ordered GeTe0.5Se0.5 (space group Pmc21, orthorhombic) / r2SCAN with spin–orbit coupling (remark: The undoped crystal's own electrons and holes change the coefficient by 10 μV/K or more up to 10¹⁹ per cm³ at 600 K and up to 10²⁰ at 900 K, and the second set's often at heavier doping and lower temperature too. Those values hang on the gap, and on giving electrons and holes the same relaxation time. r2SCAN usually makes a gap too narrow. HSE06 gives these bands a gap of 0.36 eV) / undoped conductivity over relaxation time (c, 300 K) 0.0082 ×10¹⁸ per Ω m s / undoped conductivity over relaxation time (c, 600 K) 0.30 ×10¹⁸ per Ω m s / undoped conductivity over relaxation time (c, 900 K) 1.3 ×10¹⁸ per Ω m s
PdLi2 (space group P6/mmm, hexagonal) / r2SCAN with spin–orbit coupling (remark: The undoped crystal's own electrons and holes change the coefficient by 10 μV/K or more up to 10²¹ per cm³ at 300 K, up to 10²¹ at 600 K and up to 10²¹ at 900 K, and the second set's often at heavier doping and lower temperature too. Those values, of which some even have their sign reversed, hang on the overlap, and on giving electrons and holes the same relaxation time. HSE06 gives these bands no gap) / undoped conductivity over relaxation time (300 K) 750 ×10¹⁸ per Ω m s / undoped conductivity over relaxation time (600 K) 740 ×10¹⁸ per Ω m s / undoped conductivity over relaxation time (900 K) 740 ×10¹⁸ per Ω m s
Ba2TeSe3 (space group Immm) / HSE06 with spin–orbit coupling / undoped conductivity over relaxation time (c, 300 K) 0.66 ×10¹⁸ per Ω m s / undoped conductivity over relaxation time (c, 600 K) 0.67 ×10¹⁸ per Ω m s / undoped conductivity over relaxation time (c, 900 K) 0.68 ×10¹⁸ per Ω m s
SmNaSe2 (space group R-3m, rhombohedral) / r2SCAN with spin–orbit coupling / undoped conductivity over relaxation time (a, 900 K) 5e-05 ×10¹⁸ per Ω m s / undoped conductivity over relaxation time (c, 900 K) 3.5e-05 ×10¹⁸ per Ω m s
Ag2MgSnSe4 (space group I-4) / HSE06 with spin–orbit coupling / undoped conductivity over relaxation time (900 K) 0.0019 ×10¹⁸ per Ω m s
PdNi3Zr2HfAs4 (space group Pm, monoclinic) / r2SCAN with spin–orbit coupling (remark: The undoped crystal's own electrons and holes change the coefficient by 10 μV/K or more up to 10²¹ per cm³ at 300 K, up to 10²¹ at 600 K and up to 10²¹ at 900 K, and the second set's often at heavier doping and lower temperature too. Those values, of which some even have their sign reversed, hang on the overlap, and on giving electrons and holes the same relaxation time. r2SCAN can close a real gap. HSE06 gives these bands no gap) / undoped conductivity over relaxation time (third, 300 K) 12 ×10¹⁸ per Ω m s / undoped conductivity over relaxation time (third, 600 K) 14 ×10¹⁸ per Ω m s / undoped conductivity over relaxation time (third, 900 K) 16 ×10¹⁸ per Ω m s
antimony sulfide bromide (space group Pnma, orthorhombic) / r2SCAN with spin–orbit coupling / undoped conductivity over relaxation time (a, 900 K) 3.7e-05 ×10¹⁸ per Ω m s / undoped conductivity over relaxation time (b, 900 K) 0.00020 ×10¹⁸ per Ω m s / undoped conductivity over relaxation time (c, 900 K) 7.9e-05 ×10¹⁸ per Ω m s
Bi2TeSe2 (space group R3m, rhombohedral) / HSE06 with spin–orbit coupling / undoped conductivity over relaxation time (300 K) 0.25 ×10¹⁸ per Ω m s / undoped conductivity over relaxation time (600 K) 1.0 ×10¹⁸ per Ω m s / undoped conductivity over relaxation time (900 K) 2.5 ×10¹⁸ per Ω m s